First-principles data

Calculations on a C vacancy near the interface of SiO2 on 4H-SiC(11-20) (in 4H-SiC, 2.2 Å from interface 2, site coordinated by 4 Si) with r2SCAN (remark: one site in one model; one charge is only metastable; the defect moves or rebonds away from this site; the same calculation in HSE06 missed its lab check) yield an Et − Ev (0/-2), 4H-SiC of 2.86 eV.